First-principles data

DFT-PBEsol gives N incorporated on the O sublattice in stishovite (silica) in P4_2/mnm, No. 136 (1 out of 16) a net spin magnetic moment per cell of 0.999 Bohr magnetons and a largest local magnetic moment (spin contribution) of 0.526 Bohr magnetons.

vdW-DF gives the (100) surface of TiTaGe2Si2 in C2 (8.5 Å film) an electron work function of 4.15 eV.

HSEsol predicts that Sn incorporated on the Sb sublattice in a sheet of InSbSe2Te (14.3% Sn doping) (remark: doubtful: the step to a band edge, which was taken from another method's bands, may not hold here) has a computed largest eigenvalue gap in the neighborhood of the Fermi level of 0.559 eV and a computed energy gap between occupied and unoccupied states of 0.172 eV.

DFT-PBE gives a PdNiGeSi(100) slab in Pmn2_1, No. 31 (thickness t = 6.8 Å) an electron work function of 4.54 eV.

DFT-PBEsol gives a NiAl2(11-20) slab in P-3m1, No. 164 (thickness t = 7.0 Å) a density of states within about 0.2 eV of the Fermi energy of 0.573 states/eV per atom.

DFT-PBEsol predicts that a neutral Pt-on-Fe antisite defect in FePt2Ni in P4/mmm, No. 123 (32 atoms per supercell) has an average outward displacement of the defect's nearest neighbors of 0.043 Å and a maximum change in position of a host atom of 0.060 Å.

r2SCAN+rVV10 predicts that Ge4STe2Se in Pm has an enthalpy of formation of -0.11 eV/atom.

PET-OMat-S (machine-learned potential) predicts that a neutral Al-on-Zr antisite (site 2 of 3) in Zr5Al2C3 in R-3m (30-atom cell, from the pure elements) has a defect formation energy of 1.98 eV.

DFT-r2SCAN gives NiAs-type CrTe in P63/mmc (remark: doubtful: it includes the strain energy of another functional's geometry) an enthalpy of formation of -0.32 eV/atom.

DFT-PBE predicts that As incorporated on the S sublattice (next to 4 Cd) in MgCd2S3 in I-4m2, No. 119 (1 out of 15) has a net spin magnetic moment per cell of 0.999 Bohr magnetons and a largest local magnetic moment (spin contribution) of 0.234 Bohr magnetons.

RPBE gives an In2PBr(100) slab in Pmn2_1, No. 31 (thickness t = 6.2 Å) (remark: doubtful: it includes the strain energy of another functional's geometry) a surface energy of 0.11 J/m².

DFT (LDA) gives Li2TaNbO6 in C2, No. 5 (remark: doubtful: the cell and its end members may not have kept one structure) a mixing energy relative to LiNbO3 and LiTaO3 in the C2/m structure of 0.552 meV per atom.